Simulation summary

HgBa2CoO4 (mercury barium cobalt oxide) [P4/mmm] by DFT-PBE => magnetic moment 0.22 μB per atom
ClHg2P [P3m1] by PBE+D4 => cell volume per atom 28.7 Å³/atom
GaInSSe [P3m1] by hybrid DFT (HSE06) => calculated direct band gap 1.593 eV
HfMo2N3 (hafnium molybdenum nitride) [P-6m2] by DFT (r2SCAN) => N(E) within ~0.4 eV of EF 0.384 states/eV per atom
BrHg2P [R3m], +1.5% biaxial strain parallel to (0001) by PBE+D3(BJ) => cell volume per atom 30.4 Å³/atom
SiGe [P-6m2], +2.4% biaxial strain in the (10-10) plane by CHGNet 0.3.0 (machine-learned potential) => cell volume per atom 22.6 Å³/atom
InGaTe2 (indium gallium telluride), 2D sheet by DFT (r2SCAN) (remark: without LO-TO splitting) => top zone-centre optical mode 244 cm-1
Li2CdSrH6 (lithium cadmium strontium hydride) [P4/mmm] by DFT-PBEsol => N(E) within ~0.2 eV of EF 0.095 states/eV per atom
Cr4ZnSnC2 (chromium zinc tin carbide) [P-6m2] by DFT-PBE => N(E) within ~0.2 eV of EF 0.950 states/eV per atom, spin polarization near the Fermi level -3.12 %, maximum local spin moment 0.504 μ_B
Ag-In-Sn compound Ag6InSn [P4/mmm] by PET-OMat-S (machine-learned potential) => elastic stiffness constant C44 23.68 GPa
K3TaNb2O9 (potassium tantalum niobium oxide) [Cm] by MACE-MPA-0 (machine-learned potential) (remark: without LO-TO splitting) => top zone-centre optical mode 814 cm-1
Eu2YNi9Ga6 [P6/mmm] by PBE+U => maximum local spin moment 6.700 μ_B